Calculations on Zr3FeN (Cmcm) with DFT-PBEsol yield a lattice constant a of 3.243 Å, a lattice constant b of 11.11 Å and a lattice constant c of 8.653 Å.
Calculations on the (110) surface of HfZrSi₂ (P4/mmm, tetragonal) (13.3 Å film) with LDA (VWN) (remark: doubtful) yield a density of states within about 0.2 eV of the Fermi level of 0.314 states/eV per atom.
Calculations on S-site P in BaAl₂S₂Se₂ (Cccm, orthorhombic) (1 in 8) with PBEsol+D3 yield a calculated widest gap near the Fermi level of 2.556 eV and a calculated gap between filled and empty levels of 0.124 eV.
Calculations on VAu₇Cu₈ (C2/m, monoclinic) (far pair) with PBEsol+DMFT yield a largest lasting moment of a d shell in the paramagnet of 2.907 μB and a largest instantaneous moment of a d shell of 3.207 μB.
With DFT-HSE06, we obtain for neutral antisite Sb on the Sn sublattice (next to 11 Ag and 1 Cu) in Ag₁₁CuSn₃Sb (Pmm2, orthorhombic) (32-atom cell, from the pure elements) (remark: doubtful: it includes the strain energy of another functional's geometry) a formation energy of 0.05 eV.
Calculations on the (112̄0) surface of Al₂PSb (R3m, rhombohedral) (10.3 Å film) with DFT-HSE06 yield a calculated band gap of 1.04 eV.
With HISS, we obtain for the (101̄1) surface of TaCo₆Si₆ (P6/mmm, hexagonal) (10.9 Å film) a density of states within about 0.2 eV of the Fermi level of 0.281 states/eV per atom.
With vdW-DF2, we obtain for the (110) surface of RhPtNi2 (P4mm) (7.5 Å film) a density of states within about 0.2 eV of the Fermi level of 1.807 states/eV per atom, a spin polarisation near the Fermi level of -27.10 % and a largest spin moment on one atom of 0.675 μB.
With r2SCAN+D3(BJ)-ATM, we obtain for Nb-site Y in strontium aluminum niobate (Sr₂AlNbO₆) (Fm3̄m, cubic) (1 in 4) (remark: doubtful: it includes the strain energy of another functional's geometry) a substitution energy of 4.61 eV.
Calculations on YMnC2 (P63/mmc) with DFT-r2SCAN yield a lattice constant a of 3.485 Å and a lattice constant c of 9.381 Å.
With AM05, we obtain for Ni-site Pd (site 1 of 3) in parkerite-type Ni₃Bi₂Se₂ (1 in 12) a density of states within about 0.4 eV of the Fermi level of 0.383 states/eV per atom.
Calculations on the (111) surface of vacancy-ordered double perovskite potassium hexachlorotitanate (Fm3̄m, cubic) (11.2 Å film) with HISS yield a calculated smallest direct gap of 4.250 eV.